Calculated properties

According to PBE+D3(BJ), a 2D sheet of gallium monosulfide (at the lattice parameters of GaSe) has an ionization potential of 6.03 eV.
According to PET-MAD-S 1.6 (machine-learned potential), strontium zinc tungstate (space group P21/c, #14) (+1.5% [010] uniaxial strain, lateral dimensions fixed) has an energy relative to the unstrained cell of 1.861 meV/atom and a uniaxial stress, positive in tension of 3.135 GPa.
According to r2SCAN, the scandium indium nitride Sc2InN3 (space group P-3m1, #164) has a hole mass (harmonic mean over directions) of 0.417 m_e.
At the PBE level, the lanthanum manganese iridium germanide La2Mn3Ir3Ge4 (space group P2/m, #10) (remark: doubtful: it includes the strain energy of another functional's geometry) shows an energy of formation of -0.48 eV per atom.